DFT results

[ωB97M-V//PBE0-D3(BJ)] gaseous NiCl2(PH3) (remark: a ground state's spin is unsure): energy of the broken-symmetry singlet relative to the triplet = 32.3 kJ/mol